First-principles data

Q: What does DFT-PBEsol give for a neutral Au-on-In antisite in AuAg9In2 (space group P4/mmm) (24-atom cell, from the pure elements)?
A: The E_form is 0.04 eV.

Task: estimate the PW91 result for a neutral O vacancy (site 3 of 6) in MgZn5O6 (space group Cm) (36-atom cell, from the pure elements) (remark: doubtful: it includes the strain energy of another functional's geometry).
Answer: E_form 4.13 eV